DFT results

Calculations on Cl randomly substituted for C in TaC (space group Fm-3m) (C-site fraction 24%, overall site fraction 12.0/100) with PBEsol (remark: the lattice partly rebuilt itself on relaxing; a cell changed shape, which a film might not allow; not fully relaxed) yield a shortest distance from Cl to the nearest Cl of 2.67 Å, a shortest distance from Cl to the nearest C of 2.75 Å, a shortest distance from Cl to the nearest Ta of 2.31 Å, a shortest distance from C to the nearest C of 2.93 Å, a shortest distance from C to the nearest Ta of 1.95 Å and a shortest distance from Ta to the nearest Ta of 2.60 Å. With PBEsol, we obtain for Cl randomly substituted for N in HfN (space group Fm-3m) (N-site fraction 6%, overall site fraction 2.9/100) a shortest distance from Cl to the nearest Cl of 2.88 Å, a shortest distance from Cl to the nearest N of 3.03 Å, a shortest distance from Cl to the nearest Hf of 2.38 Å, a shortest distance from N to the nearest N of 3.02 Å, a shortest distance from N to the nearest Hf of 2.06 Å and a shortest distance from Hf to the nearest Hf of 2.85 Å.